rutile SnO2 (P42/mnm) was studied in optB88-vdW (remark: without LO-TO splitting), where its ω_max(Γ) equals 704 1/cm. In the lab, it shows a highest zone-centre phonon of 782 cm⁻¹ (rutile, single crystal, B2g, Raman active).